Computed values

With r²SCAN, we obtain for a Si dangling bond (backed by two Si and one O) with added H near the interface of HfO2/SiO2 on Si(001) (model 2) (0.6 Å into the Si from interface 4, the lower (001) face of Si against SiO2) (remark: one site in one model; a lower structure may be missing; the same calculation in HSE06 missed its lab check) an Eb (positive if bound) vs. H_i at a depth of 6.5 Å in Si, at EF = Ev(Si) of 2.38 eV, an energy gained on trapping H from an interstitial site 6.5 Å deep in the Si with EF at Si midgap of 2.75 eV and an E_bind w.r.t. interstitial H lying 6.5 Å into the Si (εF = E_CBM of Si, positive if exothermic) of 2.69 eV.